Simulation summary

With HISS, we obtain for the Bᵢ defect in quartz (SiO₂) [P3₂21] (spin state with total moment 1 μB for defect charge 0 and 0 μB for defect charge -1, metastable form of the defect at charge -1) (remark: one charge is never the lowest (negative U); a lower electronic state was found; one vibration describes it poorly; such values missed their lab check) an electron–phonon coupling strength (Huang–Rhys factor) in charge state 0, from the geometry of charge state -1 of 100, a ħΩ (charge 0, 0/-1 configuration coordinate) of 24 meV, an electron–phonon coupling strength (Huang–Rhys factor) in charge state -1, from the geometry of charge state 0 of 53, a ħΩ (charge -1, 0/-1 configuration coordinate) of 39 meV and a full width at half maximum of the emission band at 0 K for hole capture at charge -1 of 0.66 eV. With HSE06 hybrid DFT, we obtain for the Cᵢ–B_Si center in diamond cubic Si [Fd-3m] (total magnetization (μB): 0 for q = +1, 1 for q = 0) (remark: one vibration describes it poorly; such values missed their lab check) an electron–phonon coupling strength (Huang–Rhys factor) in charge state +1, from the geometry of charge state 0 of 3.4, a ħΩ (charge +1, +1/0 configuration coordinate) of 46 meV and a ħΩ (charge 0, +1/0 configuration coordinate) of 46 meV. With r2SCAN meta-GGA, we obtain for the V_N–Hf_Si center in beta-Si₃N₄ (3-coordinate N site, mean N–Si bond length 1.73 Å, spin-only moments 0 μB (charge +3) and 1 μB (charge +2), charge +2 in a higher-lying local minimum) (remark: one charge is never the lowest (negative U); one vibration describes it poorly; one charge would lose its carrier to a band; from an extrapolated curve; such values missed their lab check) an electron–phonon coupling strength (Huang–Rhys factor) in charge state +3, from the geometry of charge state +2 of 44.